First-principles data

At the r2SCAN+rVV10 level, a 6-layer stack of BN in Ab Ca Ab Bc Ab Bc stacking (sites lettered from the bottom, anions in capitals) (remark: not checked against measurements) shows a CBM weight on layer 5 from the bottom of 14 % and a CBM weight on layer 6 from the bottom of 4 %.
According to rev-vdW-DF2 with spin-orbit coupling, a 6-layer stack of MoS2 in AbA CaC AbA BcB AbA BcB stacking (sites lettered from the bottom, anions in capitals) (remark: not checked against measurements) has a CBM weight on layer 5 from the bottom of 8 % and a CBM weight on layer 6 from the bottom of 2 %.
At the r2SCAN+rVV10 level, 6-layer WSe2 stacked as AbA BcB CaC AbA CaC BcB (anion sites upper case, cation sites lower case) (sites lettered from the bottom, anions in capitals) (remark: not checked against measurements) shows a CBM weight on layer 5 from the bottom of 8 % and a CBM weight on layer 6 from the bottom of 3 %.
According to rev-vdW-DF2 with spin-orbit coupling, 6-layer WS2 stacked as AbA BcB CaC AbA CaC BcB (anion sites upper case, cation sites lower case) (sites lettered from the bottom, anions in capitals) (remark: not checked against measurements) has a CBM weight on layer 5 from the bottom of 5 % and a CBM weight on layer 6 from the bottom of 3 %.